First-principles data

We ran r²SCAN on PbSiO3 [P2/c] and found that its distance to the next valence band is 0.00 eV.
When the 193Ir Mössbauer spectrum of La5Ir2In [I4/mcm] is calculated with r²SCAN, the isomer shift against Ir metal (Ir) is 2.63 mm/s.
We ran r²SCAN on V₃Ca₅O₁₂Cl apatite and found that its computed band gap is 4.24 eV.
When thallium plutonium zirconium sulfide (Tl₃Pu₂ZrS₆) [C2/m] is calculated with r2SCAN+rVV10, the nearest neighbours (Zr–S) is 2.60 Å, the nearest neighbours (Pu–S) is 2.79 Å and the nearest neighbours (Tl–S) is 3.16 Å.
We ran r²SCAN on manganese vanadium selenide (MnV₄Se₈) [F4̄3m] and found that its net magnetic moment is 0.85 μB per atom.
When CaTi2O5 [Cmcm] is calculated with r²SCAN, the electrons per atom (filled shells, Ti 3d) is 2.0, the band centre from the valence band top (filled shells, Ti 3d) is -2.83 eV, the electrons per atom (filled shells, O 2p) is 5.0 and the band centre from the valence band top (filled shells, O 2p) is -1.99 eV.
When SrCO3 [P21/m] is calculated with r²SCAN, the electron density of states mass is 2.6 m_e, the effective density of conduction states at 300 K is 1.1e+20 per cm³, the distance to the next conduction band is 0.52 eV, the hole mass is 2.1 m_e, the hole density of states mass is 2.8 m_e and the effective density of valence states at 300 K is 1.2e+20 per cm³.
When TiNi4P2 [P42/mnm] is calculated with r²SCAN, the interband ε2 (3 eV) is 14 and the interband ε2 (5 eV) is 7.3.
When intermetallic Ba₂Pd₂Ga [Fdd2] is calculated with r²SCAN, the quadrupole coupling size (Pd) is 172 MHz, the highest NQR line (Pd) is 47.4 MHz, the field gradient Vzz (Ga) is -4.50 ×10²¹ V/m², the field gradient's asymmetry (Ga) is 0.61, the quadrupole coupling size (Ga) is 18.6 MHz and the highest NQR line (Ga) is 9.87 MHz.
We ran HSE06 on Ca2HfMoO6 [P21/c] and found that its computed band gap is 1.76 eV.
We ran r2SCAN shifted to the HSE06 gap on Tb3O2(SeO3)2Cl [Pnma] and found that its refractive index at 589 nm (along a) is 1.94, its refractive index at 589 nm (along b) is 1.89 and its refractive index at 589 nm (along c) is 1.88.
We ran r²SCAN on Ca2LaGeN [P4/mmm] and found that its mean Bader charge (Ca) is 1.36 e, its mean Bader charge (La) is 1.52 e, its mean Bader charge (Ge) is -2.28 e and its mean Bader charge (N) is -1.95 e.
We ran HSE06 on C₁₈H₁₅Cl₃N₂Zn [P1̄] and found that its computed least direct gap is 3.21 eV and its computed band gap with spin-orbit coupling is 3.20 eV.
We ran r2SCAN+rVV10 on lanthanum silver antimonide (La₂AgSb) [P4/mmm] and found that its nearest neighbours (La–Ag) is 3.35 Å and its nearest neighbours (La–Sb) is 3.35 Å.
We ran r²SCAN on intermetallic Hf₄MnCu [P4/mmm] and found that its states at Fermi level with spin-orbit coupling is 0.69 per eV per atom and its cohesive energy with spin-orbit coupling is 5.28 eV/atom.
We ran r²SCAN on calcium zirconium niobium nitride (Ca₃ZrNb₂N₆) [C2/m] and found that its mean Bader charge (Ca) is 1.39 e, its mean Bader charge (Zr) is 2.22 e, its mean Bader charge (Nb) is 2.20 e and its mean Bader charge (N) is -1.80 e.
We ran r2SCAN+U on CrCuSbO₆ [P4₂nm] and found that its shear modulus is 89.0 GPa, its Young's modulus is 235 GPa, its Poisson ratio is 0.32, its density is 6.01 g/cm³, its hydrostatic bulk modulus is 213 GPa and its universal anisotropy index is 1.7.
When strontium zinc cobalt oxide (Sr₃ZnCoO₆) [C2/c] is calculated with HSE06, the computed band gap is 2.87 eV.
We ran r2SCAN+rVV10 on Cu₂CsBrCl₂ [P2₁/m] and found that its electron density of states mass is 0.42 m_e, its effective density of conduction states at 300 K is 6.8e+18 per cm³, its distance to the next conduction band is 1.60 eV, its hole mass is 6.9 m_e, its hole density of states mass is 5.5 m_e and its effective density of valence states at 300 K is 3.2e+20 per cm³.
We ran r²SCAN on Sc₂Cu₂Sr₃O₅S₂ [I4/mmm] and found that its electrons per atom (filled shells, S 3p) is 5.1 and its band centre from the valence band top (filled shells, S 3p) is -3.73 eV.
When potassium cerium plutonium sulfide (K₄CePu₃S₈) [R3̄m] is calculated with r2SCAN+rVV10 shifted to the HSE06 gap, the refractive index at long wavelengths is 2.15, the electronic permittivity is 4.62, the refractive index at 589 nm is 2.28, the birefringence at long wavelengths is 0.234, the birefringence at 589 nm is 0.344 and the onset of direct absorption at 1 per μm is 2.37 eV.
We ran r²SCAN on BaSrAmHfO6 [P-1] and found that its mean Bader charge (Ba) is 1.56 e, its mean Bader charge (Sr) is 1.63 e, its mean Bader charge (Am) is 2.31 e, its mean Bader charge (Hf) is 2.68 e and its mean Bader charge (O) is -1.36 e.
We ran r²SCAN on intermetallic Ca₅Ga₂Bi [I4/mcm] and found that its states at Fermi level with spin-orbit coupling is 0.48 per eV per atom.
When intermetallic MgIrPdZn [Pmmm] is calculated with r²SCAN (remark: metallic, and in good metals electrons carry most of the heat), the bulk over shear modulus is 2.19, the longitudinal sound speed is 4.81 km/s, the transverse sound speed is 2.56 km/s, the mean sound speed is 2.86 km/s, the Debye temperature is 352 K and the minimum lattice thermal conductivity is 0.94 W/(m K).
When Rb2Pa2UTe6 [C2/m] is calculated with r2SCAN+rVV10, the net magnetic moment is 0.55 μB per atom.
When YK₂IO₆ [Fm3̄m] is calculated with HSE06, the computed band gap is 4.25 eV.
We ran r²SCAN on manganese ruthenium rhodium antimonide (MnRuRhSb) [F4̄3m] and found that its colour CIELAB (L*) is 72, its colour CIELAB (a*) is 2, its colour CIELAB (b*) is -1 and its colour CIELAB (C*) is 2.
When La6As3SeS2 [C2/m] is calculated with r2SCAN+rVV10, the interband ε2 (3 eV) is 5.3 and the interband ε2 (5 eV) is 7.2.
We ran r²SCAN on niobium oxide (Nb₃O₈) [Pmma] and found that its states at the Fermi level per eV per atom of its element (Nb 4d) is 0.005 and its states at the Fermi level per eV per atom of its element (O 2p) is 0.29.
When LiFeP₂O₇ (lithium iron(III) pyrophosphate) [P2₁] is calculated with r2SCAN+U, the electron density of states mass is 32 m_e, the effective density of conduction states at 300 K is 4.6e+21 per cm³, the distance to the next conduction band of its spin is 0.00 eV, the hole mass is 14 m_e, the hole density of states mass is 17 m_e and the effective density of valence states at 300 K is 1.7e+21 per cm³.
When intermetallic Sr₂Ga₃Sn [Fmmm] is calculated with r²SCAN, the colour CIELAB (L*) is 77, the colour CIELAB (a*) is -4, the colour CIELAB (b*) is 10 and the colour CIELAB (C*) is 11.
We ran r²SCAN on cerium zinc arsenide (CeZn₃As₃) [Ama2] and found that its net magnetic moment is 0.00 μB per atom.